DFT results

Crystal  Symmetry  Case  Functional  Remark  Result
Mo (molybdenum)  #229  interstitial-substitutional H-S pair (S on the Mo site), pair at 2.95 Å in a cell of 108 lattice sites, no bridging host atoms, 4 Mo in the first shell of H  DFT (r2SCAN)  not checked against measurements  binding energy (positive if they attract) 0.245 eV
Cu (copper)  #225  pair of substitutional Co and F atoms on the Cu sublattice, periodic simulation cell of 108 sites  RPBE on rescaled r2SCAN geometries  the same calculation in r2SCAN missed its lab check on indium's pairs in Cu and Ag  binding energy (of the most stable configuration found, positive if they attract) 0.017 eV
Ru (ruthenium)  #194  defect pair of aluminum and off-center fluorine, each replacing one ruthenium atom,, periodic simulation cell of 96 sites  DFT (r2SCAN)  this method missed its lab check on indium's pairs in Cu and Ag; may include binding to the vacancy beside F; the interaction reaches far, so further shells and periodic images may matter  binding energy (of the most stable configuration found, positive if they attract) 0.761 eV